Task: estimate the PET-MAD-S 1.6 (machine-learned potential) result for Sc3Ga3AlN7 [Cm].
Answer: bulk modulus 218 GPa

Q: What does PET-MAD-S 1.6 (machine-learned potential) give for trigonal Hf$_{3}$TiAl$_{2}$C$_{2}$ [P$\bar{3}$m1] (P$\bar{3}$m1 ordering, 17% unlike pairs)?
A: The bulk modulus is 133 GPa.

Q: What does PET-MAD-S 1.6 (machine-learned potential) give for HfSiC2 [Cm]?
A: The bulk modulus is 164 GPa.

Task: estimate the PBE+D3(BJ) result for hexagonal InGaTe$_{2}$ [P$\bar{6}$m2].
Answer: bulk modulus 25 GPa

Task: estimate the PET-OMAD-S (machine-learned potential) result for rhombohedral Hf$_{2}$Ti$_{2}$CN$_{3}$ [R3m].
Answer: bulk modulus 252 GPa

Q: What does CHGNet 0.3.0 (machine-learned potential) give for cubic ZrOS (zirconium oxysulfide) [P2$_{1}$3]?
A: The bulk modulus is 112 GPa.

In experiments on LiNbO3 (R3c), the bulk modulus is 112 GPa.
Q: What does GGA-PBE give for trigonal lithium niobate?
A: The bulk modulus is 104 GPa.

Task: estimate the SevenNet-l3i5 (machine-learned potential) result for Ti2TaN3 [Immm].
Answer: bulk modulus 297 GPa